| Compound | Case | Theory | Remark | log10 k_fwd (k_fwd in s⁻¹, adsorbed reactant) at 250 °C |
|---|---|---|---|---|
| methyl-functionalized amorphous SiO2 (model of SiOCH) with 2.8 Si-CH3/nm² and 1.4 OH/nm² | reaction O-[C4H12NSi]* + Ru(EtCp)(dmpd) → O-Ru(EtCp)* + [C4H12NSi]dmpd (Ru(EtCp)(dmpd) = (2,4-dimethylpentadienyl)(ethylcyclopentadienyl)ruthenium) at a full inhibitor layer of bis(dimethylamino)dimethylsilane (bound by SiMe2(NMe2)2 + H* → SiC4H12N* + C2H7N; 0.7 per nm²), 1.45 nm² cell, gas at 10 Pa | transition-state theory on HSE06-D3(BJ)//r²SCAN+rVV10 | not checked against measurements; a higher saddle may lie on the way; one patch of a glass that a learned potential made; the slab may have a lower form; with estimated vibrations | -19.5 |